Calculated properties

Fe3InPb2 (No. 65)
functional: DFT-PBEsol
net spin moment: 1.00 μB per atom

Co2NiGa3 (P-3m1), (10-10) surface, 3.5 Å film
functional: DFT-PBEsol
net spin moment: 0.29 μB per atom